Within LAK on r2SCAN geometries, a Zn atom (bonded to 4 O; 3.91 Å from the defect) at an O vacancy holding two H (charge +2; as one H on metal and a hydroxyl; the missing O was bonded to 4 Zn; nearest metals Zn at 1.9 Å, Zn at 1.9 Å, Zn at 2.3 Å, Zn at 2.9 Å and Zn at 3.1 Å) in gallium zinc oxide (amorphous, 1 Ga per 5 Zn) (remark: such values missed their lab check; a learned potential made the glass) is found to have a zinc-67 quadrupolar coupling C_Q of -27.8 MHz.
Within r2SCAN+rVV10 on rescaled rev-vdW-DF2 geometries, atomic Si on the Cu(110) surface (1.8 Si atoms/nm², most stable site) (remark: the same calculation in rev-vdW-DF2 missed its lab check on pure metals) is found to have an adsorption energy of Si w.r.t. the bulk Si chemical potential, negative if exothermic of -0.39 eV.
the reaction CH3OH* → CH3O* + H* on Ir(211) precovered with 12.8 F per nm² (1.09 nm² cell) was studied in rev-vdW-DF2 (remark: not checked against measurements; the layer rearranges into a higher form than its reference, and a lower one may exist), where its ΔE_rxn (species adsorbed separately) equals 1.22 eV.
The band of the skeletal bend at CH bonded to two C and O (mixed with the skeletal bend at Al bonded to C and three O; rock of CH3 bonded to C; one mode per cell) at the reacting site after the step O-SiMe3* + AlMe2(OiPr) → O-AlMe(OiPr)* + SiMe4 (earlier: SiMe3(NMe2) binds at O-H and loses NMe2 as HNMe2) on α-cristobalite SiO2(101) with 4.9 single silanols per nm² (1.6 nm² cell) was studied in PBEsol (remark: not checked against measurements; the product may have lower forms), where its IR intensity per cell with the field normal to the surface equals 2.6 km/mol.